Calculated properties

(0001) face of ruthenium with 25% of its hcp hollows filled by oxygen in a 2×2 superstructure, surface Ru atom (bonded to 9 Ru, and to C of the adsorbate; 1.1 Å below the adsorbate-free surface's top heavy atom) beside reacted W(CO)6 (split into C5O5W (on Ru) and CO (on Ru)), surface coverage 0.99 nm⁻² / r2SCAN on r2SCAN+rVV10 geometries (remark: other products may be lower) / ground-state Bader charge of Ru: 0.10 e / Bader atomic charge q(Ru) in the core-hole final state, hole charge counted: -0.21 e